DFT results

* [Zr(C2H4NO2)(OH)4]⁻ in aqueous solution, octahedral, singlet, ligand bound by 1 amine N and 1 carboxyl O; ligand, in any protonation state: glycinate: B3LYP-D4/C-PCM with 12 explicit outer waters mean bond length from Zr to the ligand's carboxyl O 2.249 Å, mean bond length from Zr to the ligand's amine N 2.396 Å, mean bond length from Zr to hydroxide 2.066 Å, number of hydrogen bonds donated to the outer waters 6, number of hydrogen bonds accepted from the outer waters 8